crystal, space group, method, formation energy [eV/atom]
In3Ga5Te3Se5, P3m1, PBE+D3(BJ), -0.39
BeCdSeTe, #160, PBE, -0.15
calcium hafnium sulfide, #156, PBEsol, -1.63
BaPd2P2, #123, PBEsol, -0.85
HfZrO4, Pc, PBE, -3.49
Mo3TaS8, #187, PBE+D3(BJ), -1.05
TaV5N6, #187, PBE, -1.09
Pb4SiIBr3, #215, PET-OMat-S (machine-learned potential), -0.17